Computed values

Task: estimate the MACE-MPA-0 (machine-learned potential) result for a neutral vacant O site (Va(O)) (site 1 of 4) in Zn3MgO4 (No. 6) (vs. pure elements, 32 atoms/cell).
Answer: defect formation energy 4.32 eV

Q: What does PBEsol give for a neutral Mo antisite on the Ti site (Mo(Ti)) in MoTiSi2 (No. 31) (vs. pure elements, 32 atoms/cell) (remark: doubtful: it includes the strain energy of another functional's geometry)?
A: The defect formation energy is 1.08 eV.

Task: estimate the PBE result for neutral interstitial N (N(i)) in PdPtGeSi (No. 31) (vs. pure elements, 32 atoms/cell) (remark: doubtful: it includes the strain energy of another functional's geometry).
Answer: defect formation energy 2.54 eV

Task: estimate the PBEsol result for a neutral Sb antisite on the In site (Sb(In)) in AlInAsSb (No. 156) (vs. pure elements, 36 atoms/cell).
Answer: defect formation energy 1.43 eV

Q: What does r²SCAN give for a neutral vacant Ca site (Va(Ca)) in C15 Ir2Ca (Ca-rich environment, 24 atoms per supercell) (remark: doubtful: it includes the strain energy of another functional's geometry)?
A: The defect formation energy is 3.71 eV.

Task: estimate the PET-OMat-S (machine-learned potential) result for a neutral vacant Al site (Va(Al)) (site 1 of 2) in AlGaAs2 (No. 160) (vs. pure elements, 32 atoms/cell).
Answer: defect formation energy 3.52 eV

Task: estimate the PET-OMat-S (machine-learned potential) result for a neutral Ga antisite on the Sb site (Ga(Sb)) in GaIn2As2Sb (No. 8) (vs. pure elements, 30 atoms/cell).
Answer: defect formation energy 1.29 eV

Task: estimate the LDA result for a neutral vacant S site (Va(S)) (site 3 of 3) in Mo2S3Te (No. 156) (vs. pure elements, 24 atoms/cell) (remark: doubtful: it includes the strain energy of another functional's geometry).
Answer: defect formation energy 3.81 eV

Task: estimate the PBE result for a neutral vacant K site (Va(K)) in potassium hexafluorotitanate (K2TiF6) (No. 147) (vs. pure elements, 27 atoms/cell).
Answer: defect formation energy 6.82 eV

Task: estimate the PET-OMat-S (machine-learned potential) result for a neutral Cu antisite on the Zr site (Cu(Zr)) in Cu4AgZr (No. 216) (vs. pure elements, 24 atoms/cell).
Answer: defect formation energy 2.04 eV

Q: What does PBEsol give for a neutral O vacancy (next to 1 Cu and 3 Ga) in Cu2InGaO4 (P-3m1) (32-atom cell, from the pure elements)?
A: The defect formation energy is 4.33 eV.

Q: What does r²SCAN give for a neutral vacant S site (Va(S)) (next to 1 Mo and 2 Re) in ReMoS2Te2 (No. 44) (vs. pure elements, 24 atoms/cell)?
A: The defect formation energy is 3.97 eV.

Q: What does TPSS give for a neutral Ir antisite on the Ge site (Ir(Ge)) (4-fold site) in IrLaGe3 (No. 107) (vs. pure elements, 25 atoms/cell) (remark: doubtful: it includes the strain energy of another functional's geometry)?
A: The defect formation energy is 1.09 eV.

Task: estimate the PBEsol result for a neutral vacant Cd site (Va(Cd)) in a sheet of BiCdO2Cl (vs. pure elements, 20 atoms/cell).
Answer: defect formation energy 4.00 eV

Task: estimate the PET-MAD-S 1.6 (machine-learned potential) result for a neutral Bi antisite on the Nb site (Bi(Nb)) in BiNb6Sb (No. 200) (vs. pure elements, 32 atoms/cell).
Answer: defect formation energy 2.86 eV

Task: estimate the MACE-MPA-0+D3(BJ) (machine-learned potential) result for neutral interstitial O (O(i)) in MoSi2-type Al2Os (biaxially strained by -1.6% in the (001) plane, supercell of 27 atoms, osmium-rich).
Answer: defect formation energy -0.44 eV

Task: estimate the PET-OMat-S (machine-learned potential) result for a neutral Si vacancy (next to 3 Mo, 5 Si and 2 W) in W2MoSi6 (C2/m) (27-atom cell, from the pure elements).
Answer: defect formation energy 2.19 eV

Task: estimate the PBEsol result for a neutral Te antisite on the Ti site (Te(Ti)) in a sheet of TiSTe (biaxial strain ε_∥ = +3%, cell size 36 atoms, pure-element references).
Answer: defect formation energy 3.64 eV

Q: What does PBEsol give for a neutral vacant Ta site (Va(Ta)) (3-fold site) in Nb2Ta2C3 (No. 160) (vs. pure elements, 28 atoms/cell) (remark: doubtful: it includes the strain energy of another functional's geometry)?
A: The defect formation energy is 4.82 eV.

Q: What does PET-OMat-S+D3(BJ) (machine-learned potential) give for a neutral vacant Hf site (Va(Hf)) (6-fold site) in hafnium(IV) nitride (Hf3N4) (No. 227) (N-rich environment, 28 atoms per supercell)?
A: The defect formation energy is 7.25 eV.

Task: estimate the PET-OMat-S+D3(BJ) (machine-learned potential) result for a neutral As self-interstitial (As(i)) in Ga3In3PAs5 (No. 156) (vs. pure elements, 36 atoms/cell).
Answer: defect formation energy 2.53 eV

Task: estimate the vdW-DF result for a neutral C vacancy (next to 3 Si and 1 Ti) in TiSiC2 (R3m) (64-atom cell, from the pure elements) (remark: doubtful: it includes the strain energy of another functional's geometry).
Answer: defect formation energy 2.42 eV

Q: What does PET-OMat-S (machine-learned potential) give for a neutral Zn vacancy (site 1 of 2) in BeZn2S3 (P3m1) (24-atom cell, from the pure elements)?
A: The defect formation energy is 3.86 eV.

Task: estimate the PBEsol result for a neutral vacant As site (Va(As)) in Sn2SrAs2 (No. 166) (referenced to the elemental phases, 35 atoms per supercell, biaxial ε_∥ = +1.6% in (0001)).
Answer: defect formation energy 2.00 eV

Q: What does r²SCAN give for a neutral vacant Al site (Va(Al)) (site 1 of 3) in alumina (Al2O3) (No. 148) (Al-rich environment, 40 atoms per supercell)?
A: The defect formation energy is 13.28 eV.

Task: estimate the PBEsol result for a neutral vacant Ir site (Va(Ir)) in rutile iridium oxide (O-rich environment, 24 atoms per supercell).
Answer: defect formation energy 0.45 eV

Task: estimate the PET-OMat-S (machine-learned potential) result for a neutral Au antisite on the Cu site (Au(Cu)) (11-fold site) in Sn2Cu3Au3 (No. 38) (vs. pure elements, 32 atoms/cell) (remark: doubtful: it relaxed to a cell whose proportions differ from the given one's by over 8%).
Answer: defect formation energy -0.13 eV

Q: What does PBEsol+SOC give for a neutral vacant Si site (Va(Si)) in PtHfSi (No. 216) (vs. pure elements, 24 atoms/cell)?
A: The defect formation energy is 3.91 eV.

Q: What does vdW-DF-C09 give for a neutral F interstitial in graphite (C) (P63/mmc) (48-atom cell, from the pure elements) (remark: doubtful: it includes the strain energy of another functional's geometry)?
A: The defect formation energy is 0.11 eV.

Task: estimate the PBE result for a neutral vacant S site (Va(S)) in a sheet of germanium monosulfide (GeS) (Ge-rich environment, 32 atoms per supercell).
Answer: defect formation energy 1.57 eV

Task: estimate the MACE-MPA-0 (machine-learned potential) result for a neutral vacant Al site (Va(Al)) in AlMo2C MAX phase (vs. pure elements, 32 atoms/cell).
Answer: defect formation energy 2.41 eV

Task: estimate the PET-OMat-S (machine-learned potential) result for a neutral vacant Yb site (Va(Yb)) in YbC6 (No. 194) (C-rich environment, 56 atoms per supercell).
Answer: defect formation energy -0.51 eV